c-silicon, H in an interstitial position neighboring O in an interstitial position (H_i–O_i), charge 0, spin 1/2, about Cs symmetry, nucleus: Si with 1 H at 1.56 Å, 1 O at 1.62 Å and 2 Si at 2.30 Å, 3.02 Å from the atom with the most spin by r2SCAN on HSE06 geometries (remark: this charge is never the stable one; probably depends on the cell's size) => net spin on the atom (in its Voronoi cell) 0.078 electrons